Computed values

Task: estimate the PBE result for tetragonal barium strontium zirconium oxide Ba2SrZr3O9 [P4/mmm].
Answer: cell volume per atom 15.0 Å³ per atom

Task: estimate the PBEsol result for trigonal AsGa3N2 [P3m1] (biaxially strained by +1% in the (0001) plane).
Answer: cell volume per atom 14.9 Å³ per atom

Task: estimate the MACE-MPA-0 (machine-learned potential) result for orthorhombic B2CGePb [Ima2].
Answer: cell volume per atom 15.9 Å³ per atom

Q: What does r2SCAN+rVV10 give for PbGeO2 [P4mm]?
A: The cell volume per atom is 15.8 Å³ per atom.

Task: estimate the rVV10 result for AlB3N4 [C2/m] (-0.5% biaxial strain in the (001) plane) (remark: doubtful: the cell may not be fully relaxed).
Answer: cell volume per atom 9.2 Å³ per atom

Q: What does rev-vdW-DF2 give for TaW [Cmmm]?
A: The cell volume per atom is 16.8 Å³ per atom.

Q: What does r²SCAN give for cubic Ca-Au compound Ca3Au8 [Im-3m] (under 4.5 GPa pressure)?
A: The cell volume per atom is 21.1 Å³ per atom.

Q: What does LDA give for orthorhombic gallium vanadium sulfide GaVS4 [Cmmm] (under 10 GPa pressure)?
A: The cell volume per atom is 16.6 Å³ per atom.